## ferroelectric orthorhombic HfO2, magnesium–vacancy complex (Mg_Hf–v_O), charge +1, spin 1/2, on the O site with 3 Hf at a mean 2.10 Å, about C1 symmetry, nucleus: Hf with 7 O at 2.04 to 2.24 Å, 2.24 Å from the atom with the most spin
HSE06 results
remark: this charge is never the stable one; the electron may be partly the host's own; the isotropic part lacks core polarization
smallest-magnitude principal value of the ¹⁷⁷Hf hyperfine tensor: -14.5 MHz
¹⁷⁷Hf A-tensor eigenvalue of intermediate magnitude: -15.6 MHz
hafnium-177 hyperfine interaction tensor eigenvalue farthest from zero: -16.9 MHz